DFT results

r²SCAN run on the CsCl-type RuAl(110) / C11b WSi2(110) junction, listed from the bottom up, matched at 11:8 surface cells, strained by up to 2.1%, each crystal's close-packed rows turned from the last one's by 13° (remark: an idealized interface) finished: interlayer spacing (between the lower RuAl and the upper WSi2) = 2.30 Å, shortest Al-Si distance (between the lower RuAl and the upper WSi2) = 2.60 Å, shortest Al-W distance (between the lower RuAl and the upper WSi2) = 2.68 Å, shortest Ru-Si distance (between the lower RuAl and the upper WSi2) = 2.31 Å, shortest Ru-W distance (between the lower RuAl and the upper WSi2) = 2.54 Å
ωB97M-V/C-PCM//B3LYP-D4 run on oxidation of a model Si(100) site by HO2⁻ in water (Si-Si bond of SiHF-Si, edge of a Si10 cage with H caps), 3 further explicit waters, etchant at 1 mol/L, multistep oxidation (remark: this method missed its lab check) finished: Gibbs energy barrier at 25 °C (largest rise from the reactants or any minimum reached first) = 28.5 kJ/mol, log10 of the Eyring rate per bond in s⁻¹ (25 °C, 1 mol/L of etchant) = 7.8